Simulation summary

When tetragonal (P42/nmc) HfO$_{2}$ co-doped with 12.5 at.% Ga and 12.5 at.% Ta (cation basis) (stress-free, one quasi-random Hf24Ga4Ta4O64 cell) is calculated with r²SCAN+rVV10 (remark: this method missed its lab check; the tetragonal cell is distorted, and is tetragonal only on average), the energy relative to the polar Pca21 phase is 1.4 meV per formula unit.
When tetragonal (P42/nmc) ZrO2 with Al on 18.8% of the cation sites and compensating vacancies on 4.69% of the O sites (stress-free, one quasi-random Zr26Al6O61 cell) is calculated with GGA-PBEsol (remark: the same calculation in r2SCAN+rVV10 missed its lab check; the polar phase is strongly distorted; the tetragonal cell is distorted, and is tetragonal only on average), the energy relative to the polar Pca21 phase is -81.5 meV per formula unit.
When tetragonal (P42/nmc) ZrO2 with Sc on 12.5% of the cation sites and compensating vacancies on 3.12% of the O sites (stress-free, one quasi-random Zr28Sc4O62 cell) is calculated with r²SCAN (remark: the same calculation in r2SCAN+rVV10 missed its lab check; the polar phase is strongly distorted), the energy relative to the polar Pca21 phase is -6.4 meV per formula unit.
We ran r²SCAN on m-phase Hf$_{0.5}$Zr$_{0.5}$O$_{2}$ (P21/c) containing lanthanum at 3.12% and tantalum at 3.12% of all cations (stress-free, one quasi-random Hf15Zr15LaTaO64 cell) (remark: not checked against measurements) and found that its energy relative to the polar Pca21 phase is -45.5 meV per formula unit.
When Hf$_{0.25}$Zr$_{0.75}$O$_{2}$ in the antipolar Pbca structure with a cation-site Ce doping level of 3.12% (stress-free, one quasi-random Zr24Hf7CeO64 cell) is calculated with LDA (remark: not checked against measurements), the energy relative to the polar Pca21 phase is -13.2 meV per formula unit.
We ran r²SCAN on antipolar orthorhombic (Pbca) HfO2 with Sm on 6.25% of the cation sites and compensating vacancies on 1.56% of the O sites (stress-free, one quasi-random Hf30Sm2O63 cell) (remark: not checked against measurements) and found that its energy relative to the polar Pca21 phase is -11.8 meV per formula unit.
When ZrO$_{2}$ with the monoclinic P21/c structure, Pb acceptors on 3.12% of the cation sublattice, O-site vacancies (1.56%) providing charge compensation (stress-free, one quasi-random Zr31PbO63 cell) is calculated with r²SCAN (remark: not checked against measurements), the energy relative to the polar Pca21 phase is -35.1 meV per formula unit.
When antipolar Pbca-HfO$_{2}$ with 12.5% of the host cations replaced by yttrium and 12.5% by niobium (stress-free, one quasi-random Hf24Y4Nb4O64 cell) is calculated with LDA (remark: not checked against measurements), the energy relative to the polar Pca21 phase is -14.5 meV per formula unit.
When Hf$_{0.5}$Zr$_{0.5}$O$_{2}$ with the monoclinic P21/c structure, Zn acceptors on 6.25% of the cation sublattice, O-site vacancies (3.12%) providing charge compensation (stress-free, one quasi-random Hf15Zr15Zn2O62 cell) is calculated with r²SCAN (remark: not checked against measurements), the energy relative to the polar Pca21 phase is -50.8 meV per formula unit.
When antipolar Pbca HfO$_{2}$ co-doped with 12.5% Y and 6.25% Si on the cation sublattice and charge-compensated by 3.12% vacancies on the O sublattice (stress-free, one quasi-random Hf26Y4Si2O62 cell) is calculated with HSE06 on r²SCAN+rVV10 geometries (remark: not checked against measurements; the polar phase is strongly distorted), the energy relative to the polar Pca21 phase is 8.7 meV per formula unit.
When the P21/c monoclinic phase of Hf$_{0.5}$Zr$_{0.5}$O$_{2}$ with Si dopants occupying 9.38% of cation sites (stress-free, one quasi-random Zr15Hf14Si3O64 cell) is calculated with HSE06 on r²SCAN+rVV10 geometries (remark: not checked against measurements; the monoclinic phase is strongly distorted), the energy relative to the polar Pca21 phase is -70.2 meV per formula unit.
We ran GGA-PBEsol on antipolar Pbca ZrO$_{2}$ co-doped with 6.25% Y and 3.12% Ti on the cation sublattice and charge-compensated by 1.56% vacancies on the O sublattice (stress-free, one quasi-random Zr29Y2TiO63 cell) (remark: not checked against measurements) and found that its energy relative to the polar Pca21 phase is -7.7 meV per formula unit.
When antipolar Pbca Hf$_{0.5}$Zr$_{0.5}$O$_{2}$ co-doped with 3.12% Ga and 3.12% Sc on the cation sublattice and charge-compensated by 1.56% vacancies on the O sublattice (stress-free, one quasi-random Hf15Zr15GaScO63 cell) is calculated with LDA (remark: not checked against measurements), the energy relative to the polar Pca21 phase is -12.2 meV per formula unit.
We ran LDA on Hf$_{0.5}$Zr$_{0.5}$O$_{2}$ in the tetragonal P42/nmc structure with Er replacing 18.8% of the cations, charge-balanced by vacancies on 4.69% of the O sites (stress-free, one quasi-random Hf13Zr13Er6O61 cell) (remark: the same calculation in r2SCAN+rVV10 missed its lab check; the polar phase is strongly distorted; a more distorted form of the stress-free polar phase is lower; the tetragonal cell is distorted, and is tetragonal only on average; nearer to cubic than to tetragonal) and found that its energy relative to the polar Pca21 phase is -80.5 meV per formula unit.
When co-substituted antipolar Pbca-HfO$_{2}$ with Y at a cation fraction of 3.12% and F at an anion fraction of 1.56% (stress-free, one quasi-random Hf31YO63F cell) is calculated with r²SCAN (remark: not checked against measurements), the energy relative to the polar Pca21 phase is -14.4 meV per formula unit.
When monoclinic P21/c HfO$_{2}$ with 3.12% Ca substitution on the cation sublattice and, on the O sublattice, 1.56% charge-compensating plus 1.56% uncompensated vacancies (stress-free, one quasi-random Hf31CaO62 cell) is calculated with GGA-PBEsol (remark: not checked against measurements), the energy relative to the polar Pca21 phase is -48.4 meV per formula unit.
When tetragonal (P42/nmc) ZrO$_{2}$ co-doped with 6.25 at.% Gd and 6.25 at.% Nb (cation basis) (stress-free, one quasi-random Zr28Gd2Nb2O64 cell) is calculated with LDA (remark: the same calculation in r2SCAN+rVV10 missed its lab check), the energy relative to the polar Pca21 phase is -5.3 meV per formula unit.
We ran LDA on monoclinic (P21/c) HfO2 with La on 6.25% of the cation sites, Al on 6.25% of the cation sites and compensating vacancies on 3.12% of the O sites (stress-free, one quasi-random Hf28La2Al2O62 cell) (remark: not checked against measurements; the polar phase is strongly distorted) and found that its energy relative to the polar Pca21 phase is -21.5 meV per formula unit.
When Hf$_{0.5}$Zr$_{0.5}$O$_{2}$ with the monoclinic P21/c structure, Sc acceptors on 6.25% of the cation sublattice, O-site vacancies (1.56%) providing charge compensation (stress-free, one quasi-random Hf15Zr15Sc2O63 cell) is calculated with r²SCAN+rVV10 (remark: not checked against measurements), the energy relative to the polar Pca21 phase is -39.1 meV per formula unit.
We ran r²SCAN+rVV10 on tetragonal (P42/nmc) HfO2 with Te on 6.25% of the cation sites (stress-free, one quasi-random Hf30Te2O64 cell) (remark: this method missed its lab check; the tetragonal cell is distorted, and is tetragonal only on average) and found that its energy relative to the polar Pca21 phase is 79.6 meV per formula unit.
When HfO$_{2}$ in the tetragonal P42/nmc structure with Ca replacing 9.38% of the cations, charge-balanced by vacancies on 4.69% of the O sites (stress-free, one quasi-random Hf29Ca3O61 cell) is calculated with GGA-PBEsol (remark: the same calculation in r2SCAN+rVV10 missed its lab check; the polar phase is strongly distorted; a more distorted form of the stress-free polar phase is lower; the tetragonal cell is distorted, and is tetragonal only on average; nearer to cubic than to tetragonal), the energy relative to the polar Pca21 phase is -49.2 meV per formula unit.
When tetragonal (P42/nmc) ZrO$_{2}$ co-doped with 12.5 at.% Ga and 12.5 at.% Ta (cation basis) (stress-free, one quasi-random Zr24Ga4Ta4O64 cell) is calculated with LDA (remark: the same calculation in r2SCAN+rVV10 missed its lab check), the energy relative to the polar Pca21 phase is -25.0 meV per formula unit.
When antipolar Pbca-HfO$_{2}$ with 3.12% of the host cations replaced by scandium and 3.12% by tantalum (stress-free, one quasi-random Hf30ScTaO64 cell) is calculated with GGA-PBEsol (remark: not checked against measurements), the energy relative to the polar Pca21 phase is -16.6 meV per formula unit.
We ran r²SCAN on antipolar Pbca-HfO$_{2}$ with 6.25% of the host cations replaced by yttrium and 6.25% by niobium (stress-free, one quasi-random Hf28Y2Nb2O64 cell) (remark: not checked against measurements) and found that its energy relative to the polar Pca21 phase is -13.9 meV per formula unit.
We ran r²SCAN on yttrium- and fluorine-doped tetragonal ZrO$_{2}$ (space group P42/nmc) with Y on 3.12% of the cation sites and F on 1.56% of the anion sites (stress-free, one quasi-random Zr31YO63F cell) (remark: the same calculation in r2SCAN+rVV10 missed its lab check) and found that its energy relative to the polar Pca21 phase is 31.7 meV per formula unit.
We ran r²SCAN+rVV10 on co-substituted antipolar Pbca-Hf$_{0.5}$Zr$_{0.5}$O$_{2}$ with Sc at a cation fraction of 6.25% and F at an anion fraction of 3.12% (stress-free, one quasi-random Hf15Zr15Sc2O62F2 cell) (remark: not checked against measurements) and found that its energy relative to the polar Pca21 phase is -15.5 meV per formula unit.
We ran r²SCAN+rVV10 on antipolar orthorhombic (Pbca) Hf0.5Zr0.5O2 with Ge on 6.25% of the cation sites and uncompensated vacancies on 3.12% of the O sites (stress-free, one quasi-random Hf15Zr15Ge2O62 cell) (remark: not checked against measurements) and found that its energy relative to the polar Pca21 phase is -7.7 meV per formula unit.
When charge-compensated Ba-doped HfO$_{2}$, space group Pbcn (No. 60), 9.38% cation-site doping, 4.69% of O sites vacant (stress-free, one quasi-random Hf29Ba3O61 cell) is calculated with HSE06 on r²SCAN+rVV10 geometries (remark: not checked against measurements; a more distorted form of the stress-free polar phase is lower), the energy relative to the polar Pca21 phase is -26.8 meV per formula unit.
We ran GGA-PBEsol on m-phase ZrO$_{2}$ (P21/c) containing lutetium at 12.5% and niobium at 12.5% of all cations (stress-free, one quasi-random Zr24Lu4Nb4O64 cell) (remark: not checked against measurements) and found that its energy relative to the polar Pca21 phase is -41.8 meV per formula unit.
When HfO$_{2}$:Ta,N (P21/c monoclinic) with 3.12% cation-site Ta and 1.56% anion-site N (stress-free, one quasi-random Hf31TaO63N cell) is calculated with LDA (remark: not checked against measurements), the energy relative to the polar Pca21 phase is -53.9 meV per formula unit.
We ran HSE06 on r²SCAN+rVV10 geometries on lanthanum- and fluorine-doped tetragonal ZrO$_{2}$ (space group P42/nmc) with La on 3.12% of the cation sites and F on 1.56% of the anion sites (stress-free, one quasi-random Zr31LaO63F cell) (remark: the same calculation in r2SCAN+rVV10 missed its lab check) and found that its energy relative to the polar Pca21 phase is 31.6 meV per formula unit.
We ran GGA-PBEsol on co-substituted orthorhombic HfO$_{2}$ (space group Pbcn, No. 60) with cation-site occupancies of 3.12% Y and 3.12% Gd and 1.56% of the O sublattice unoccupied to balance the charge (stress-free, one quasi-random Hf30YGdO63 cell) (remark: not checked against measurements) and found that its energy relative to the polar Pca21 phase is 83.9 meV per formula unit.